[LAK on r2SCAN geometries] amorphous oxide of In and Zn in the atomic ratio 1:2, In atom (bonded to 6 O at 2.12 to 2.22 Å), pristine, quenched model 7 (remark: such values missed their lab check, which had only other elements; a learned potential made the glass): quadrupole coupling constant C_Q of ¹¹⁵In = -165 MHz
[LAK on r2SCAN geometries] In-Ga-Zn oxide (amorphous, 1:2:1 metal atomic ratio), In atom (bonded to 5 O; to 6 O without the defect; 3.36 Å from the defect) at an O vacancy (charge 0; the missing O was bonded to 1 In and 2 Ga; nearest metals Ga at 1.4 Å, Ga at 1.5 Å, In at 3.3 Å, In at 3.4 Å and Ga at 3.5 Å) (remark: such values missed their lab check, which had only other elements; a learned potential made the glass; includes a lasting rearrangement of the glass): quadrupole coupling constant C_Q of ¹¹⁵In = -297 MHz
[DFT-r2SCAN] In-Ga-Zn oxide (amorphous, 4:1:1 metal atomic ratio), In atom (bonded to 6 O; 3.82 Å from the defect) at interstitial H (charge +1; as a hydroxyl; nearest metals Ga at 2.6 Å, In at 2.6 Å, In at 2.8 Å, In at 3.0 Å and In at 3.3 Å) (remark: such values missed their lab check, which had only other elements; a learned potential made the glass; the structure isn't a minimum in HSE06; includes a lasting rearrangement of the glass): quadrupole coupling constant C_Q of ¹¹⁵In = 274 MHz, η (EFG) = 0.42
[LAK on r2SCAN geometries] amorphous oxide of In and Ga in the atomic ratio 2:1, In atom (bonded to 5 O at 2.06 to 2.19 Å), pristine, quenched model 4 (remark: such values missed their lab check, which had only other elements; a learned potential made the glass): quadrupole coupling constant C_Q of ¹¹⁵In = -155 MHz
[DFT-r2SCAN] In-Ga-Zn oxide (amorphous, 2:1:3 metal atomic ratio), In atom (with a share of the trapped electrons; neighbours O at 2.17, 2.31, 2.37 and 2.47 Å; nearest metal Zn at 3.21 Å; 1.79 Å from the defect) at an O vacancy with one H 2.6 Å away (charge -1; as H on metal; the missing O was bonded to 3 In and 1 Zn; the metals nearest to the vacant site are In at 1.8 Å, Zn at 2.3 Å, In at 2.3 Å, In at 2.6 Å and Zn at 2.8 Å) (remark: such values missed their lab check, which had only other elements; a learned potential made the glass; it may ionize in a larger cell; metals trap two of the electrons, and in HSE06 such forms are almost never as stable as charge +1): quadrupole coupling constant C_Q of ¹¹⁵In = -298 MHz, η (EFG) = 0.18
[DFT-r2SCAN] amorphous In-Zn oxide (In:Zn = 5:1), In atom (bonded to 5 O; 3.85 Å from the defect) at interstitial H (charge -1; as H on metal; nearest metals In at 1.7 Å, In at 1.8 Å, In at 2.7 Å, Zn at 3.4 Å and Zn at 3.6 Å) (remark: such values missed their lab check, which had only other elements; a learned potential made the glass; usually not the lowest form at this charge): quadrupole coupling constant C_Q of ¹¹⁵In = -181 MHz, η (EFG) = 0.37
[LAK on r2SCAN geometries] amorphous oxide of In and Ga in the atomic ratio 1:2, In atom (bonded to 6 O; 3.32 Å from the defect) at an O vacancy (charge +2; the missing O was bonded to 1 In and 2 Ga; nearest metals Ga at 1.8 Å, In at 2.1 Å, Ga at 2.6 Å, Ga at 3.2 Å and In at 3.3 Å) (remark: such values missed their lab check, which had only other elements; a learned potential made the glass; includes a lasting rearrangement of the glass): quadrupole coupling constant C_Q of ¹¹⁵In = 202 MHz
[DFT-r2SCAN] amorphous oxide of In and Ga in the atomic ratio 3:1, In atom (neighbours O at 2.07, 2.11, 2.12 and 2.14 Å; H at 1.88 Å; nearest metal Ga at 3.04 Å; 1.88 Å from the defect) at an O vacancy holding one H (charge +1; as H on metal; the missing O was bonded to 4 In; nearest metals In at 2.0 Å, In at 2.2 Å, In at 2.4 Å, In at 2.6 Å and In at 3.3 Å) (remark: such values missed their lab check, which had only other elements; a learned potential made the glass; the sign means little, as η is near 1): quadrupole coupling constant C_Q of ¹¹⁵In = -238 MHz, η (EFG) = 0.91
[DFT-r2SCAN] In-Ga-Zn oxide (amorphous, 5:1:6 metal atomic ratio), In atom (bonded to 6 O; 2.55 Å from the defect) at interstitial H (charge +1; as a hydroxyl; nearest metals In at 2.6 Å, In at 2.7 Å, In at 2.7 Å, Zn at 2.9 Å and Ga at 2.9 Å) (remark: such values missed their lab check, which had only other elements; a learned potential made the glass; includes a lasting rearrangement of the glass): quadrupole coupling constant C_Q of ¹¹⁵In = 129 MHz, η (EFG) = 0.52
[LAK on r2SCAN geometries] In-Ga-Zn oxide (amorphous, 3:1:2 metal atomic ratio), In atom (neighbours O at 2.08, 2.13, 2.21, 2.30 and 2.30 Å; H at 2.09 Å; nearest metal Zn at 3.16 Å; 2.07 Å from the defect) at an O vacancy holding two H (charge 0; as two H on metals; the missing O was bonded to 4 In; nearest metals In at 2.1 Å, In at 2.2 Å, In at 2.5 Å, In at 2.5 Å and Ga at 3.6 Å) (remark: such values missed their lab check, which had only other elements; a learned potential made the glass): quadrupole coupling constant C_Q of ¹¹⁵In = 223 MHz, η (EFG) = 0.70
[HSE06 on r2SCAN geometries] In-Ga-Zn oxide (amorphous, 3:1:1 metal atomic ratio), In atom (bonded to 5 O; 3.91 Å from the defect) at interstitial H (charge -1; as H on metal; nearest metals In at 1.8 Å, In at 1.9 Å, In at 3.1 Å, In at 3.3 Å and Ga at 3.4 Å) (remark: such values missed their lab check, which had only other elements; a learned potential made the glass; usually not the lowest form at this charge): quadrupole coupling constant C_Q of ¹¹⁵In = 257 MHz
[HSE06 on r2SCAN geometries] amorphous In-Ga-Zn oxide (In:Ga:Zn = 10:1:1), In atom (with a share of the trapped electrons; neighbours O at 2.15, 2.16, 2.26 and 2.28 Å; nearest metal In at 3.10 Å; 4.09 Å from the defect) at interstitial H (charge -1; as a hydroxyl; nearest metals In at 2.7 Å, In at 2.8 Å, Zn at 2.9 Å, In at 3.2 Å and In at 3.3 Å) (remark: such values missed their lab check, which had only other elements; a learned potential made the glass; it may ionize in a larger cell; metals trap two of the electrons, and in HSE06 such forms are almost never as stable as charge +1): quadrupole coupling constant C_Q of ¹¹⁵In = -205 MHz, η (EFG) = 0.50
[LAK on r2SCAN geometries] amorphous oxide of In and Zn in the atomic ratio 1:1, In atom (bonded to 4 O; to 5 O without the defect; 2.35 Å from the defect) at an O vacancy (charge +2; the missing O was bonded to 3 In and 1 Zn; nearest metals In at 2.0 Å, Zn at 2.2 Å, In at 2.4 Å, In at 2.5 Å and In at 3.5 Å) (remark: such values missed their lab check, which had only other elements; a learned potential made the glass): quadrupole coupling constant C_Q of ¹¹⁵In = -149 MHz
[LAK on r2SCAN geometries] In-Ga-Zn oxide (amorphous, 2:1:1 metal atomic ratio), In atom (with a share of the trapped electrons; neighbours O at 2.11, 2.16, 2.27 and 2.48 Å; nearest metal In at 2.82 Å; 3.01 Å from the defect) at an O vacancy (charge 0; the missing O was bonded to 2 In, 1 Ga and 1 Zn; nearest metals Ga at 2.2 Å, Zn at 2.2 Å, In at 2.3 Å, In at 2.6 Å and In at 3.0 Å) (remark: such values missed their lab check, which had only other elements; a learned potential made the glass; includes a lasting rearrangement of the glass): quadrupole coupling constant C_Q of ¹¹⁵In = -376 MHz, η (EFG) = 0.62
[LAK on r2SCAN geometries] amorphous-phase In₂O₃, In atom (bonded to 5 O; 3.11 Å from the defect) at an O vacancy holding one H (charge +1; as H on metal; the missing O was bonded to 3 In; nearest metals In at 2.1 Å, In at 2.2 Å, In at 2.3 Å, In at 3.1 Å and In at 3.2 Å) (remark: such values missed their lab check, which had only other elements; a learned potential made the glass): quadrupole coupling constant C_Q of ¹¹⁵In = -271 MHz
[LAK on r2SCAN geometries] In-Ga-Zn oxide (amorphous, 5:1:3 metal atomic ratio), In atom (bonded to 5 O; to 6 O without the defect; 2.74 Å from the defect) at an O vacancy (charge +2; the missing O was bonded to 2 In and 2 Zn; nearest metals Zn at 2.4 Å, In at 2.6 Å, Zn at 2.6 Å, In at 2.7 Å and In at 3.3 Å) (remark: such values missed their lab check, which had only other elements; a learned potential made the glass; includes a lasting rearrangement of the glass): quadrupole coupling constant C_Q of ¹¹⁵In = -307 MHz
[LAK on r2SCAN geometries] amorphous InGaZnO₄ with a low mass density of 5.24 g cm⁻³, In atom (with a share of the trapped electrons; neighbours O at 2.10, 2.25, 2.26 and 2.30 Å; nearest metal In at 2.74 Å; 1.98 Å from the defect) at an O vacancy with one H 3.9 Å away (charge -1; as H on metal; the missing O was bonded to 2 In and 1 Ga; the metals nearest to the vacant site are In at 1.6 Å, In at 2.0 Å, In at 2.9 Å, In at 3.5 Å and Ga at 3.5 Å) (remark: such values missed their lab check, which had only other elements; a learned potential made the glass; metals trap two of the electrons, and in HSE06 such forms are almost never as stable as charge +1): quadrupole coupling constant C_Q of ¹¹⁵In = -383 MHz, η (EFG) = 0.32
[r2SCAN with semicore states] amorphous oxide of In and Zn in the atomic ratio 1:3, In atom (bonded to 6 O at 2.14 to 2.32 Å), pristine, quenched model 7 (remark: such values missed their lab check, which had only other elements; a learned potential made the glass): quadrupole coupling constant C_Q of ¹¹⁵In = 90 MHz
[LAK on r2SCAN geometries] amorphous oxide of In and Ga in the atomic ratio 1:1, In atom (bonded to 4 O at 2.01 to 2.15 Å), pristine, quenched model 6 (remark: such values missed their lab check, which had only other elements; a learned potential made the glass): quadrupole coupling constant C_Q of ¹¹⁵In = 324 MHz
[HSE06 on r2SCAN geometries] In-Ga-Zn oxide (amorphous, 3:2:1 metal atomic ratio), In atom (bonded to 5 O and 1 H; to 6 O without the defect; 2.19 Å from the defect) at an O vacancy holding one H (charge -1; as H on metal; the missing O was bonded to 2 In and 1 Ga; nearest metals Ga at 1.9 Å, In at 2.3 Å, In at 2.3 Å, In at 3.3 Å and In at 3.5 Å) (remark: such values missed their lab check, which had only other elements; a learned potential made the glass; it may ionize in a larger cell; metals trap two of the electrons, and in HSE06 such forms are almost never as stable as charge +1): quadrupole coupling constant C_Q of ¹¹⁵In = 177 MHz
[DFT-r2SCAN] amorphous oxide of In and Zn in the atomic ratio 2:1, In atom (bonded to 5 O; 3.29 Å from the defect) at interstitial H (charge -1; as H on metal; nearest metals Zn at 1.6 Å, Zn at 2.4 Å, In at 2.7 Å, In at 3.3 Å and In at 3.4 Å) (remark: such values missed their lab check, which had only other elements; a learned potential made the glass; usually not the lowest form at this charge): quadrupole coupling constant C_Q of ¹¹⁵In = 202 MHz, η (EFG) = 0.13
[LAK on r2SCAN geometries] In-Ga-Zn oxide (amorphous, 1:4:1 metal atomic ratio), In atom (bonded to 6 O; 2.91 Å from the defect) at interstitial H (charge -1; as H on metal; nearest metals Ga at 1.5 Å, Ga at 2.6 Å, Ga at 2.6 Å, In at 2.9 Å and Zn at 3.2 Å) (remark: such values missed their lab check, which had only other elements; a learned potential made the glass; usually not the lowest form at this charge; includes a lasting rearrangement of the glass): quadrupole coupling constant C_Q of ¹¹⁵In = -131 MHz